Simulation summary

Sr6SeS5 (space group C2/m) / r²SCAN+rVV10 / E_f -2.47 eV per atom